Simulation summary

SnSi3 (R3m), (11-20) surface, 8.1 Å film, hydrogen-capped by HSE06@PBE => calculated energy band gap 1.76 eV
NbW (Cmmm) by MACE-MPA-0 (machine-learned potential) => V/N 17.0 Å³/atom
antimony(III) selenide (Sb₂Se₃) (Pnma), sheet, number of layers: 2 by PBE+D3(BJ) => cleavage energy Ecl 0.55 J m⁻²
cubic spinel cadmium indium oxide by HSE06@PBE => calculated widest DOS gap near the Fermi level EF 2.470 eV, calculated electronic gap between occupied and empty levels 2.470 eV
Pt₂S₂SeTe (Cm) by LDA => smallest interatomic separation 2.369 Å
LuAsO4 (I41/amd) by r2SCAN => unit-cell parameter a 6.958 Å, cell parameter along the c axis 6.234 Å [measured: a = 6.949, c = 6.227 Å (zircon)]
P, Sb substituting for P in a sheet, 1 in 32 by LDA (remark: doubtful) => ionisation energy 6.29 eV
Pd3Cu (I4/mmm), neutral Pd vacancy (site 2 of 2), 32-atom cell, Cu-rich by PET-OMAD-S (machine-learned potential) => energy of formation 1.30 eV
A15 Nb3Os (Pm-3n), neutral Os vacancy, 32-atom cell, Nb-rich by PBEsol (remark: doubtful: it includes the strain energy of another functional's geometry) => energy of formation 3.58 eV
ordered Si₀.₅Ge₀.₅ (Cm), neutral Si-on-Ge antisite (site 3 of 5), 30-atom supercell, Ge-rich conditions by PET-OMat-S (machine-learned potential) => energy of formation -0.05 eV
Bi₄Sb₂STe₈ (P1̄), Sn substituting for Bi (next to 2 S and 4 Te), 1 of 8 replaced by rVV10 => ΔE_sub 0.14 eV
KS (P-62m) by PBE => V/N 31.5 Å³/atom
SnSSe (P3m1) by PBE+D3(BJ) => V/N 24.0 Å³/atom
SnGe3 (P63mc), Ga substituting for Ge (next to 3 Ge and 1 Sn), 16.7% Ga by r2SCAN => DOS within ~0.4 eV of EF 0.262 states/eV per atom
TiSn3S4TeSe3 (Cm) by PET-OMAD-S (machine-learned potential) => bulk modulus K 37 GPa
MgFeB₄ (P6/mmm) by PBE => unit-cell parameter a 3.001 Å, cell parameter along the c axis 6.619 Å
yttrium monoaluminate perovskite, (100) facet, 5.3 Å thick film by revPBE => E_vac − E_CBM 2.29 eV
ZrWN₂ (P6̄m2), neutral vacant Zr site, periodic cell with 32 atoms by PBEsol => DOS within ~0.4 eV of EF 0.411 states/eV per atom
HfZr₇C₃N₅ (Cm) by PBE => V/N 12.5 Å³/atom
BaCaZr2O6 (Fm-3m) by PBE => θD from elastic constants 560.1 K
w-indium(III) nitride, C substituting for N, doped with 5.56% carbon by PBE => unit-cell parameter a 3.583 Å, cell parameter along the c axis 5.817 Å, average distance from the dopant site to its 4 nearest neighbors 2.190 Å, relative change in volume per atom 0.472 %
2H-cadmium(II) iodide, sheet, number of layers: 4 by PBE+D3(BJ) => average nearest-neighbor distance ⟨dNN⟩ 2.998 Å, z_max − z_min of the atomic positions 24.07 Å, average interlayer spacing 6.866 Å
ordered Ga₀.₅Al₀.₅N (P3m1), Zn substituting for Ga (site 2 of 2), 1 of 8 replaced by PBE+rVV10L (remark: doubtful: it includes the strain energy of another functional's geometry) => ΔE_sub 2.35 eV
ordered LiCl₀.₅Br₀.₅ (P4/mmm), neutral H interstitial, periodic cell with 32 atoms by PBE => max. displacement of host atoms 0.396 Å